monoclinic vanadium niobium selenide VNbSe$_{4}$ in P2/m, No. 10, atomically thin sheet, 1L; vdW-DF-cx; work function: 5.04 eV